Calculations on the (010) Pt2NiCuAl6 surface (No. 8) (slab thickness = 8.3 Å) with GAM (remark: doubtful) yield a density of states N(E) averaged over approximately E_F ± 0.2 eV of 0.406 states/eV per atom.
With r2SCAN+SOC, we obtain for the (010) Ru3CuAl8 surface (No. 71) (slab thickness = 4.2 Å) a density of states N(E) averaged over approximately E_F ± 0.2 eV of 0.381 states/eV per atom.
With PBEsol, we obtain for the (10-11) surface of YTi6Sn4 (R-3m) (4.8 Å film) a density of states N(E) averaged over approximately E_F ± 0.2 eV of 0.989 states/eV per atom.
Calculations on the (100) Sc2Zn surface (No. 139) (slab thickness = 8.1 Å) with r2SCAN yield a density of states N(E) averaged over approximately E_F ± 0.2 eV of 1.142 states/eV per atom.
Calculations on the (100) CrRu2 surface (No. 12) (slab thickness = 18.5 Å) with HSEsol yield a density of states N(E) averaged over approximately E_F ± 0.2 eV of 0.708 states/eV per atom.
With optB86b-vdW, we obtain for ScHf2N3 (No. 164) a density of states N(E) averaged over approximately E_F ± 0.2 eV of 0.254 states/eV per atom.
Calculations on Sc4SbTe3 (No. 139) with LDA yield a density of states N(E) averaged over approximately E_F ± 0.2 eV of 0.660 states/eV per atom.
Calculations on the (10-11) Ni2AuIn4 surface (No. 166) (slab thickness = 7.2 Å) with PBEsol yield a density of states N(E) averaged over approximately E_F ± 0.2 eV of 0.585 states/eV per atom.